DFT (PBEsol) predicts that Cd4O2TeSe (space group I-4, no. 82) has a bulk modulus B of 70 GPa.
HSE06 hybrid DFT predicts that the (11-20) surface of PbGeTeO6 (space group P312, no. 149) (10.2 Å thick film) has a mean nearest-neighbour distance of 1.913 Å, a film thickness measured between the outermost atomic centers of 9.970 Å and a min. internuclear distance of 1.714 Å.
DD-RSH-CAM gives the point defect Bi_Te in NaGaTe2 (space group I-42d, no. 122) (1 out of 16) a computed electronic gap between occupied and empty levels of 1.298 eV, a total spin magnetic moment of the cell of 1 μB and a largest local spin magnetic moment μ_spin of 0.401 μB.
DFT (PBEsol) predicts that Cu2GeS2Se (space group Imm2, no. 44) has a Debye temperature (elastic) of 323.5 K.
DFT (PBEsol) predicts that the (0001) surface of CdPbO3 (space group R-3) (10.0 Å film) has an EA of 6.01 eV.
DFT (PBEsol) gives the point defect Ti_Lu in LuFe2 (space group P6_3/mmc, no. 194) (doped with 8.33% titanium) (remark: doubtful) a DOS near E_F (about ±0.4 eV) of 1.000 states/eV per atom, a spin polarisation in the vicinity of the Fermi level of -0.90 %, a total spin magnetic moment of the cell of 31.62 μB and a largest local spin magnetic moment μ_spin of 1.668 μB.
SG4 predicts that Sb substituting for Ge in MgPt7Ge2Bi2 (space group Fmmm) (1 in 4) has a DOS near E_F (about ±0.4 eV) of 0.534 states/eV per atom.
MS0 gives the (100) surface of CsHg2GaSe4 (space group I222, no. 23) (13.3 Å thick film) an ionization potential (IP) of 5.54 eV.
r2SCAN meta-GGA predicts that the (110) surface of BaRu2O8 (space group C2/m, no. 12) (14.1 Å thick film) has a work function of 5.95 eV.
HSE12 gives ZrSn3S5BrTe2 (space group Cm, no. 8) (well-separated dopants) (remark: doubtful: it includes the strain energy of another functional's geometry) a defect–defect interaction energy (negative if attractive) of -0.168 eV.
r2SCAN meta-GGA gives the point defect Se_B in w-BN (space group P6_3mc, no. 186) (1 out of 24) a total spin magnetic moment of the cell of 1 μB and a largest local spin magnetic moment μ_spin of 0.198 μB.
r2SCAN meta-GGA predicts that the point defect Mo_Cr in Sc2CrIr5B2 (space group P4/mbm, no. 127) (1 out of 4) has a substitutional energy of 0.56 eV.
DFT (PBEsol) predicts that the point defect V_Fe^0 in Zr2FeAl3 (space group R-3m, no. 166) (24 atoms/cell) has a DOS near E_F (about ±0.4 eV) of 0.932 states/eV per atom, a spin polarisation in the vicinity of the Fermi level of -1.94 %, a total spin magnetic moment of the cell of 3.716 μB and a largest local spin magnetic moment μ_spin of 1.558 μB.
DFT-LDA gives the point defect Hg_Mg^0 (site 2 of 2) in Mg2Cd4HgSe7 (space group R3m, no. 160) (42-atom simulation cell, with respect to the elemental phases) (remark: doubtful: it includes the strain energy of another functional's geometry) a formation energy E_f of 2.07 eV.
DFT-LDA gives NbMo4 (space group Fmmm, no. 69) a DOS near E_F (about ±0.2 eV) of 0.565 states/eV per atom.
HSE06 hybrid DFT predicts that the point defect In_Tl in TlTe (space group C2/c, no. 15) (1 out of 16) (remark: doubtful: it includes the strain energy of another functional's geometry) has a substitutional energy of 0.17 eV.
HSE06 hybrid DFT gives CaIn2As2O7 (space group R32) a computed widest band gap in the vicinity of the Fermi level of 4.202 eV and a computed electronic gap between occupied and empty levels of 4.202 eV.
DFT (PBEsol) gives a (001) thin film of ZrAuAl2 (thickness ≈ 13 Å, indices referred to the ordered cell, Sn substituted for the outermost Al) a DOS near E_F (about ±0.2 eV) of 0.580 states/eV per atom.
r2SCAN+D3(BJ)-ATM gives the (001) surface of BeP2 (space group P2_1/c, no. 14) (10.3 Å thick film) an EA of 4.97 eV.
MACE-MPA-0 (machine-learned potential) predicts that the point defect Ti_V (next to 1 Al, 7 Cr and 6 V) in V6Cr5Al (space group C2/m, no. 12) (1 out of 12) has a substitutional energy of 0.19 eV.
r2SCAN meta-GGA gives the (100) surface of CaSc2Zn9 (space group C2/m, no. 12) (4.3 Å thick film) a DOS near E_F (about ±0.2 eV) of 0.822 states/eV per atom.
HSE06 hybrid DFT predicts that the (11-20) surface of BaAuSn (space group P-6m2, no. 187) (4.9 Å thick film) (remark: doubtful: it includes the strain energy of another functional's geometry) has a specific surface energy of 0.60 J/m^2.
DFT (PBEsol) predicts that the (10-10) surface of ThPtIn (space group P-62m, no. 189) (19.5 Å thick film) has a specific surface energy of 1.56 J/m^2.
r2SCAN+SOC predicts that BaRhB (space group P4/nmm) has a DOS near E_F (about ±0.2 eV) of 0.513 states/eV per atom.
r2SCAN meta-GGA gives NiAl5 (space group P-3m1, no. 164) a heat of formation of -0.15 eV/atom.
DFT (PBEsol) gives a neutral N interstitial in Hf2GeSb (space group R3m) (28-atom cell) a DOS near E_F (about ±0.4 eV) of 0.453 states/eV per atom.
DFT (PBEsol) predicts that Nb4NiPdS8 (space group P-1, no. 2) has a polycrystalline longitudinal sound velocity of 5.613 km/s, a transverse elastic wave velocity in the polycrystal of 2.984 km/s and a Debye temperature (elastic) of 391.0 K.
GAM predicts that Ni substituting for Zn in SrPtZn (space group P-6m2) (1 in 8) (remark: doubtful) has a substitutional energy of 0.73 eV.
DD-r2SCANH predicts that Ga2SSe2 (space group I4_1md, no. 109) has a computed widest band gap in the vicinity of the Fermi level of 3.428 eV and a computed electronic gap between occupied and empty levels of 3.428 eV.
DFT (PBEsol) predicts that the (001) surface of Zr2O (space group Pnnm) (9.6 Å film) has a DOS near E_F (about ±0.2 eV) of 0.771 states/eV per atom.
DFT-LDA gives the (11-20) surface of CaAu2AgZn2 (space group P-3m1, no. 164) (8.9 Å thick film) (remark: doubtful: it includes the strain energy of another functional's geometry) a specific surface energy of 1.49 J/m^2.
r2SCAN+rVV10 gives the point defect V_Nb^0 in WNbS4 (space group P-6m2, no. 187) (24 atoms/cell) a DOS near E_F (about ±0.4 eV) of 0.267 states/eV per atom.